Calculated properties

Compound  Space group  Theory  Remark  Debye temperature derived from elastic moduli [K]
Sr$_{3}$Ga$_{4}$  Immm  GGA-PBEsol  -  243.5
Sr3MgPd3  Cmcm  r²SCAN  -  222.5
Mo$_{2}$Sn$_{3}$Te$_{10}$  C2/m  MACE-MPA-0 (machine-learned potential)  doubtful: it relaxed to a cell whose proportions differ from the given one's by over 8%  139.0
Nb5Tl  Cmmm  PET-OMat-S (machine-learned potential)  -  303.4
MgHgZn$_{2}$TeSe$_{3}$  P1  HSE  -  215.9
Nb8Ge  Fmmm  GGA-PBEsol  -  311.8
Sr$_{2}$SiO$_{4}$  Fddd  GGA-PBEsol  -  365.8
Ba$_{2}$Ir$_{2}$S$_{3}$O  Pm  MACE-MPA-0 (machine-learned potential)  -  183.2
Nb$_{3}$TaC$_{3}$  Cmcm  PET-OMAD-S (machine-learned potential)  -  521.1
ordered Pd$_{5}$Se$_{0.5}$S$_{0.5}$  P-1  PET-OMat-S (machine-learned potential)  -  243.3
Na$_{2}$CuCaYS$_{4}$  P-42m  PET-OMAD-S (machine-learned potential)  -  269.4
wolframite-type FeVO4  P2/c  GGA-PBEsol  not the ground state  545.2
ZrRh$_{8}$Sb$_{2}$  Immm  GGA-PBEsol  -  356.3
Sc$_{6}$AsS$_{5}$  C2/m  r²SCAN  -  500.9
Na$_{2}$LaSbTe$_{4}$  P2/m  GGA-PBEsol  -  182.2
Au3Zn8  C2/m  PET-OMat-S (machine-learned potential)  -  169.7